Calculated properties

At the MACE-MPA-0 (machine-learned potential) level, Y2NiIn (P4/mmm) shows a modulus of rigidity (Hill average) of 30.66 GPa, a VRH Young's modulus of 79.29 GPa, a C11 of 103.2 GPa, a C12 of 38.46 GPa, a C13 of 50.50 GPa and a C33 of 90.26 GPa.
At the PET-MAD-S 1.6 (machine-learned potential) level, Zr3Pt3ZnGa2 (Amm2) shows a modulus of rigidity (Hill average) of 58.36 GPa, a VRH Young's modulus of 155.9 GPa, a maximum zone-centre vibrational frequency of the computational cell of 228.5 1/cm, a polycrystalline Poisson's ratio ν (Hill average) of 0.336, a longitudinal sound velocity v_l (polycrystalline) of 4.588 km/s and a polycrystalline shear wave velocity of 2.283 km/s.